DFT results

La2Pd4GeAs3 (space group P-4m2), neutral As interstitial, 30-atom cell by N12 → density of states within about 0.4 eV of the Fermi energy 0.445 states/eV per atom
YbPtSb (space group F-43m), neutral Sb-on-Pt antisite, 24-atom cell by r²SCAN (remark: doubtful) → density of states within about 0.4 eV of the Fermi energy 5.239 states/eV per atom